Simulation summary

We ran LAK on r2SCAN geometries on an In atom (bonded to 5 O; 2.84 Å from the defect) at interstitial H (charge +1; as a hydroxyl; nearest metals Zn at 2.5 Å, Zn at 2.5 Å, In at 2.6 Å, In at 2.8 Å and In at 3.1 Å) in amorphous InGaZnO4 (remark: such values missed their lab check, which had only other elements; a learned potential made the glass; includes a lasting rearrangement of the glass) and found that its quadrupole coupling C_Q of ¹¹⁵In is 251 MHz.